First-principles data

Q: What does HSE06 give for ordered Mg1.75Zn0.25Sn in P-43m (remark: without LO-TO splitting)?
A: The highest phonon wavenumber at q = 0 (without LO–TO splitting) is 285 cm^-1.